* RuO2 in P42/mnm, Ar trapped at a vacancy of Ru, Ar next to 6 O: PBEsol on rescaled r2SCAN geometries (remark: not checked against measurements; run without spin, though r2SCAN would give the crystal moments; the small cell strains the interstitial, raising its energy) E$_b$ of interstitial Ar to the vacancy (no ZPE, E$_b$ > 0 for attraction) 4.82 eV, vacancy trap binding energy for the argon interstitial (attraction positive, r2SCAN ZPVE included) 4.82 eV
* Ru (ruthenium) in P6$_3$/mmc, hexagonal, Ar bound to a monovacancy, Ar in 12-fold Ru coordination: RPBE on rescaled r2SCAN geometries (remark: not checked against measurements; the small cell strains the interstitial, raising its energy) E$_b$ of interstitial Ar to the vacancy (no ZPE, E$_b$ > 0 for attraction) 7.76 eV, vacancy trap binding energy for the argon interstitial (attraction positive, r2SCAN ZPVE included) 7.81 eV
* W (tungsten) in Im$\bar{3}$m, cubic, Ar bound to a monovacancy, Ar in 14-fold W coordination: r²SCAN (remark: not checked against measurements; the small cell strains the interstitial, raising its energy) E$_b$ of interstitial Ar to the vacancy (no ZPE, E$_b$ > 0 for attraction) 8.94 eV, vacancy trapping energy of interstitial argon with zero-point correction (positive when trapping is favorable) 8.99 eV